Computed values

Formula	System	Functional	Remark	d_C-Hf (new bond, product) [angstrom]
fluorinated monoclinic HfO2(-111) surface at a F coverage of 18.3 nm⁻²	ligand transfer F* + In(CH3)3 → CH3* + InF(CH3)2, which hands CH3 to a top Hf atom (originally bonded to 5 F and 3 O), 1.31 nm^2 surface supercell	r²SCAN+rVV10	the starting site has a lower form; the surface is metastable, as it has a lower form	2.19